DFT results

[r2SCAN+rVV10] amorphous Hf2Si2O5N2, reaction Hf-O + NH3 → Hf-NH2 + H-O of one molecule with one Hf-O bond, at one 2.02 Å bond picked for a low transition state, with the attacked Hf bonded to 6 O, and the leaving O to 2 Hf at an angle of 104° to the bond, at the transition state (remark: a learned potential made the glass; other bonds change too): distance from the attacked Hf to the leaving O = 2.29 Å, distance from the attacked Hf to the molecule's N = 2.84 Å, distance from the molecule's N to the transferred H = 1.51 Å, distance from the leaving O to the transferred H = 1.03 Å